Within DFT-PBE, SnSiGeO6 in P1 (-4.5% biaxial strain in the (001) plane, other dimensions held) (remark: doubtful) is found to have a directional harmonic mean hole mass ⟨1/m_h*⟩⁻¹ of 4.866 m_e.

Within DFT (r2SCAN), Sr2ZrTiO6 in I4/m (-0.5% uniaxial strain along [001]) is found to have a total (electronic + ionic) dielectric constant of 75.7.

A two-dimensional structure of Mo3S4Se2 (+0.5% biaxial strain in its plane) was studied in DFT (LDA), where its lowest zone-center optical phonon frequency (negative if imaginary) equals 112.2 cm-1.

Within DFT (LDA), VNb2CN2 in P3m1 is found to have a calculated E_gap of 0.00 eV.